DFT results

At the LAK on r2SCAN geometries level, an O atom (bonded to 3 Ga; 3.12 Å from the defect) at an O vacancy holding two H (charge +2; as one H on metal and a hydroxyl; the missing O was bonded to 2 Ga and 1 Zn; nearest metals Ga at 1.8 Å, Ga at 2.1 Å, Zn at 2.5 Å, Ga at 2.9 Å and Ga at 3.1 Å) in amorphous GaZnO_x (Ga/Zn = 5/1) (remark: such values missed their lab check; a learned potential made the glass) shows a quadrupole coupling C_Q of ¹⁷O of 4.58 MHz.
According to LAK on r2SCAN geometries, an O atom (bonded to 4 Zn; 3.76 Å from the defect) at an O vacancy holding two H (charge 0; as two H on metals; the missing O was bonded to 1 In and 3 Zn; nearest metals Zn at 1.8 Å, In at 1.8 Å, Zn at 2.2 Å, Zn at 2.7 Å and In at 3.2 Å) in amorphous InZnO_x (In/Zn = 1/2) (remark: such values missed their lab check; a learned potential made the glass) has a quadrupole coupling C_Q of ¹⁷O of 1.54 MHz.
According to r²SCAN, an O atom (bonded to 1 In and 2 Ga; 3.76 Å from the defect) at an O vacancy holding one H (charge -1; as H on metal; the missing O was bonded to 1 In and 2 Ga; nearest metals Ga at 1.3 Å, Ga at 1.8 Å, In at 2.4 Å, Ga at 3.1 Å and Ga at 3.6 Å) in amorphous InGaO_x (In/Ga = 1/5) (remark: such values missed their lab check; a learned potential made the glass; the structure isn't a minimum in HSE06; it may ionize in a larger cell; metals trap two of the electrons, and in HSE06 such forms are almost never as stable as charge +1) has a quadrupole coupling C_Q of ¹⁷O of 4.47 MHz and a field-gradient asymmetry η of 0.78.
According to HSE06 on r2SCAN geometries, an O atom (of a hydroxyl; neighbours In at 2.18 Å (which has 5 O), In at 2.18 Å (6 O), In at 2.39 Å (6 O); H at 0.976 Å; 0.98 Å from the defect) at interstitial H (charge +1; as a hydroxyl; nearest metals In at 2.5 Å, In at 2.6 Å, In at 2.7 Å, Ga at 2.8 Å and Ga at 2.8 Å) in amorphous InGaO_x (In/Ga = 1/1) (remark: such values missed their lab check; a learned potential made the glass; includes a lasting rearrangement of the glass) has a quadrupole coupling C_Q of ¹⁷O of -5.23 MHz and a field-gradient asymmetry η of 0.58.
At the HSE06 on r2SCAN geometries level, an O atom (neighbours In at 2.08 Å (which has 5 O), Zn at 2.17 Å (4 O), In at 2.17 Å (5 O), In at 2.23 Å (6 O); 2.51 Å from the defect) at an O vacancy (charge 0; the missing O was bonded to 1 In, 1 Ga and 2 Zn; nearest metals Ga at 1.5 Å, Zn at 1.7 Å, Zn at 2.1 Å, In at 2.4 Å and Zn at 3.4 Å) in a-In–Ga–Zn–O with cation ratio In:Ga:Zn = 4:2:3 (remark: such values missed their lab check; a learned potential made the glass; the sign means little, as η is near 1) shows a quadrupole coupling C_Q of ¹⁷O of -2.33 MHz and a field-gradient asymmetry η of 0.96.
According to r²SCAN, an O atom (bonded to 1 In and 3 Zn; to 1 In and 4 Zn without the defect; 3.80 Å from the defect) at an O vacancy with one H 4.1 Å away (charge -1; as H on metal; the missing O was bonded to 1 In and 3 Zn; the metals nearest to the vacant site are In at 1.4 Å, Zn at 1.8 Å, Zn at 2.1 Å, Zn at 2.7 Å and Zn at 3.3 Å) in amorphous In-Zn oxide (In:Zn = 1:3) (remark: such values missed their lab check; a learned potential made the glass; it may ionize in a larger cell; metals trap two of the electrons, and in HSE06 such forms are almost never as stable as charge +1) has a quadrupole coupling C_Q of ¹⁷O of 2.39 MHz and a field-gradient asymmetry η of 0.83.
At the r²SCAN level, an O atom (bonded to 2 In, 1 Ga and 1 Zn; 2.50 Å from the defect) at interstitial H (charge +1; as a hydroxyl; nearest metals Ga at 2.4 Å, Ga at 2.8 Å, Ga at 2.8 Å, Zn at 2.8 Å and Ga at 2.9 Å) in a-In–Ga–Zn–O with cation ratio In:Ga:Zn = 1:2:1 (remark: such values missed their lab check; a learned potential made the glass; includes a lasting rearrangement of the glass) shows a quadrupole coupling C_Q of ¹⁷O of 3.86 MHz and a field-gradient asymmetry η of 0.15.
At the LAK on r2SCAN geometries level, an O atom (bonded to 1 Ga and 2 Zn; 3.77 Å from the defect) at interstitial H (charge -1; as a hydroxyl; nearest metals Zn at 2.2 Å, Zn at 2.4 Å, Zn at 2.4 Å, Zn at 2.4 Å and Zn at 2.8 Å) in amorphous Ga-Zn oxide (Ga:Zn = 1:5) (remark: such values missed their lab check; a learned potential made the glass; it may ionize in a larger cell; metals trap two of the electrons, and in HSE06 such forms are almost never as stable as charge +1; includes a lasting rearrangement of the glass) shows a quadrupole coupling C_Q of ¹⁷O of 5.16 MHz.
According to HSE06 on r2SCAN geometries, an O atom (bonded to 1 In and 2 Zn; 2.85 Å from the defect) at an O vacancy (charge 0; the missing O was bonded to 2 In, 1 Ga and 1 Zn; nearest metals In at 1.8 Å, Zn at 1.9 Å, In at 2.3 Å, Zn at 3.2 Å and Ga at 3.2 Å) in a-In–Ga–Zn–O with cation ratio In:Ga:Zn = 1:3:2 (remark: such values missed their lab check; a learned potential made the glass; includes a lasting rearrangement of the glass) has a quadrupole coupling C_Q of ¹⁷O of 4.38 MHz.
According to r²SCAN, an O atom (bonded to 3 Ga; 3.49 Å from the defect) at interstitial H (charge +1; as a hydroxyl; nearest metals Ga at 2.4 Å, Ga at 2.5 Å, Ga at 2.8 Å, Ga at 3.0 Å and Ga at 3.1 Å) in amorphous Ga2O3 (remark: such values missed their lab check; a learned potential made the glass; includes a lasting rearrangement of the glass) has a quadrupole coupling C_Q of ¹⁷O of 4.52 MHz and a field-gradient asymmetry η of 0.28.
According to HSE06 on r2SCAN geometries, an O atom (bonded to 1 Ga and 3 Zn at 1.85 to 2.34 Å) in a-In–Ga–Zn–O with cation ratio In:Ga:Zn = 1:1:2 (melt-quench model no. 7, without defects) (remark: such values missed their lab check; a learned potential made the glass) has a quadrupole coupling C_Q of ¹⁷O of 3.36 MHz.
According to LAK on r2SCAN geometries, an O atom (bonded to 1 In, 1 Ga and 1 Zn; to 1 In, 1 Ga and 2 Zn without the defect; 3.56 Å from the defect) at interstitial H (charge +1; as a hydroxyl; nearest metals Zn at 2.3 Å, Zn at 2.4 Å, Zn at 2.5 Å, Ga at 2.6 Å and In at 2.9 Å) in amorphous InGaZnO4 (cooled at 3 K/ps) (remark: such values missed their lab check; a learned potential made the glass; includes a lasting rearrangement of the glass) has a quadrupole coupling C_Q of ¹⁷O of 4.20 MHz.